First-principles data

According to optB88-vdW, ZnScAsSe (R3m) (remark: without LO-TO splitting) has a highest optical phonon frequency at Γ of 268 cm-1.